Simulation summary

| Formula | Space group | System | Functional | Remark | Result |
|---|---|---|---|---|---|
| TaSn3S6Se2 | - | sheet | HSEsol | doubtful | WF 5.49 eV |
| MnAl₁₂ | Im3̄ | Co_Al, x_Co = 4.17% | optB88-vdW | - | electronic density of states near the Fermi level (within about 0.4 eV) 0.458 states/eV per atom |
| Ag₂HgSiS₄ | Pmn2₁ | - | r2SCANh | - | calculated bandgap energy 1.61 eV |
| CdZn₃Se₂Te₂ | P3m1 | (112̄0) slab, 8.4 Å thin film | DFT-r2SCAN | - | ionization energy 5.72 eV |
| Pb₄CdTe₅ | C2/m | (100) slab, 15.4 Å thin film | DFT-HSE06 | - | γ_surf 0.32 J/m2 |
| Ag₃Al | C2/c | (001) slab, 4.7 Å thin film | DFT (LDA) | - | electronic density of states near the Fermi level (within about 0.2 eV) 0.425 states/eV per atom |
| CaMg₈Y₃ | P3m1 | - | r2SCAN+rVV10 | - | electronic density of states near the Fermi level (within about 0.4 eV) 0.858 states/eV per atom |
| UB2C | R-3m | P substituting for C, 1 in 6 | DFT-PBEsol | - | substitution energy 1.59 eV |
| Y₂CuAl₃ | P3m1 | (112̄0) slab, 4.4 Å thin film | DFT-HSE06 | - | calculated bandgap energy 0.00 eV |
| La₃NiAl₅ | P31m | Ge_Al (9-fold site), 1-in-15 replacement | DFT-PBEsol | - | substitution energy -1.10 eV |
| PtNi₂Cu₅ | I4/mmm | (100) slab, 5.4 Å thin film | DFT-HSE06 | - | net spin moment 0.22 μB per atom |
| ScNi4Pt | Cmmm | - | MACE-MPA-0 (machine-learned potential) | - | mean atomic volume 13.9 Å³/atom |
| K3MoSe4 | I-43m | - | PBEsol+DMFT | - | highest long-lived on-site d-electron moment in the paramagnetic (PM) phase 0.831 μ_B; maximum instantaneous local moment of a d shell 1.886 μ_B; m*/m_band 1.575 |
| ScHfZr₆ | Amm2 | Nb_Hf, 1-in-4 replacement | r2SCAN+D3(BJ)-ATM | - | substitution energy 0.58 eV |
| Y₃MnAlPS₆ | P1 | short dopant–dopant distance | DFT-r2SCAN | not the ground state | total spin moment m_s of the cell 8 μ_B; maximum site-projected spin moment 3.864 μ_B; pair association energy (negative favors association) 0.670 eV |
| Sc2InAl3N6 | P-3m1 | Si substituting for Al (site 2 of 2), 1 in 12 | r2SCAN+D3(BJ)-ATM | - | substitution energy 2.31 eV |